DFT results

PBEsol on HSE06 bands + SOC run on CdSr2O3 (P-3m1) finished: mean mobility of electrons over crystal directions at 300 K = 113.5 cm²/(V s), μn (⊥ c, T = 300 K) = 115.4 cm²/(V s), electron mobility (∥ c, 300 K) = 109.8 cm²/(V s)